Computed values

Compound, Symmetry, Case, Functional, Result
CdZnO2, R3m, +1% biaxial strain in the (0001) plane, DFT (PBE), lattice constant a 3.462 Å; lattice constant c 17.08 Å; density 5.894 g/cm³; mean distance to the nearest neighbour 2.055 Å; shortest distance from Cd to its first shell of neighbours 2.196 Å; longest distance from Cd to its first shell of neighbours 2.233 Å
Ti7CN6, "R-3m, No. 166", [1-100] axis strained uniaxially by -1.2%, r2SCAN meta-GGA, lattice constant a 2.977 Å; lattice constant c 51.63 Å; density 5.379 g/cm³; mean distance to the nearest neighbour 2.105 Å; shortest distance from C to its first shell of neighbours 2.110 Å; longest distance from C to its first shell of neighbours 2.120 Å
NiCo2Mn3, "P4/mmm, No. 123", ε_biax = -0.8% in the (001) plane, DFT (PBE), lattice constant a 2.860 Å; lattice constant c 8.691 Å; density 7.973 g/cm³; mean distance to the nearest neighbour 2.481 Å; shortest distance from Ni to its first shell of neighbours 2.512 Å; longest distance from Ni to its first shell of neighbours 2.512 Å
ScSbSe2Te, -, sheet, DFT (PBEsol), lattice constant a 3.994 Å; mean distance to the nearest neighbour 2.784 Å; height between the outermost atoms 6.616 Å